First-principles data

compound, space group, theory, E_f [eV/atom], measured
lithium aluminum disulfide, Pna21, PBE, -1.30, -
CrOF, I41md, r2SCAN+rVV10, -2.56, -
perovskite cerium(III) vanadium(III) oxide, Pnma, PBE, -2.87, -
thiophosphoryl trifluoride, Pnma, r2SCAN+D4, -2.12, -
spinel silver(I) tungstate, -, HSE06, -1.26, Ag2WO4 (phase not stated): formation enthalpy = -221.2 kcal/mol (298 K)
SrRuOF4, C2/c, r2SCAN, -2.73, -
W6Ni8Be15, Fm-3m, r2SCAN, -0.31, -
lithium barium fluoride, Pm-3m, PBE0, -3.65, -